scalar-relativistic ωB97M-V predicts that a neutral B atom interacting with a neutral Mn atom in vacuum (lowest-energy state found, separate α and β spatial orbitals) (remark: unlike r2SCAN's) has a difference between the numbers of majority- and minority-spin electrons at 0.6 Å of 0.00 and a difference between the numbers of majority- and minority-spin electrons at 1.5 Å of 2.
scalar-relativistic Hartree-Fock gives a neutral C atom interacting with a neutral I atom in vacuum (lowest-energy state found, separate α and β spatial orbitals) (remark: unlike r2SCAN's) a difference between the numbers of majority- and minority-spin electrons at 0.35 Å of 3, a difference between the numbers of majority- and minority-spin electrons at 0.7 Å of 3 and a difference between the numbers of majority- and minority-spin electrons at 1.1 Å of 3.
scalar-relativistic CCSD(T) predicts that a neutral Mg atom interacting with a neutral Y atom in vacuum (lowest-energy state found, separate α and β spatial orbitals) (remark: less sure, as one determinant describes the pair poorly; unlike r2SCAN's) has a difference between the numbers of majority- and minority-spin electrons at 1.5 Å of 1, a difference between the numbers of majority- and minority-spin electrons at 1.8 Å of 3, a difference between the numbers of majority- and minority-spin electrons at 2 Å of 3, a difference between the numbers of majority- and minority-spin electrons at 2.2 Å of 3 and a difference between the numbers of majority- and minority-spin electrons at 2.6 Å of 1.
scalar-relativistic LDA predicts that an isolated pair of neutral Br and Xe atoms (lowest electronic state found, spin-unrestricted) (remark: unlike r2SCAN's) has a difference between the numbers of majority- and minority-spin electrons at 0.5 Å of 3.
scalar-relativistic ωB97M-V predicts that a neutral Zr atom interacting with a neutral Bi atom in vacuum (lowest-energy state found, separate α and β spatial orbitals) (remark: unlike r2SCAN's) has a difference between the numbers of majority- and minority-spin electrons at 0.4 Å of 1, a difference between the numbers of majority- and minority-spin electrons at 1.8 Å of 1 and a difference between the numbers of majority- and minority-spin electrons at 2 Å of 1.
scalar-relativistic PBE0 predicts that a neutral Ga atom interacting with a neutral Cs atom in vacuum (lowest-energy state found, separate α and β spatial orbitals) (remark: unlike r2SCAN's) has a difference between the numbers of majority- and minority-spin electrons at 0.35 Å of 2 and a difference between the numbers of majority- and minority-spin electrons at 0.4 Å of 2.
scalar-relativistic MP2 gives an isolated pair of neutral Ca and Ba atoms (lowest electronic state found, spin-unrestricted) (remark: unlike r2SCAN's) a difference between the numbers of majority- and minority-spin electrons at 1 Å of 2 and a difference between the numbers of majority- and minority-spin electrons at 1.4 Å of 2.
scalar-relativistic LDA predicts that a neutral P atom interacting with a neutral Mo atom in vacuum (lowest-energy state found, separate α and β spatial orbitals) (remark: unlike r2SCAN's) has a difference between the numbers of majority- and minority-spin electrons at 0.2 Å of 1 and a difference between the numbers of majority- and minority-spin electrons at 0.25 Å of 1.